First-principles data

Bi2Hg2Sr [I41/amd] by DFT-r2SCAN => crystal density 8.12 g cm⁻³, energy relative to competing phases 83 meV per atom, cohesive energy 1.80 eV/atom
CuYO2 [P2/c] by DFT-r2SCAN => crystal density 5.30 g cm⁻³, energy relative to competing phases 47 meV per atom, cohesive energy 5.99 eV/atom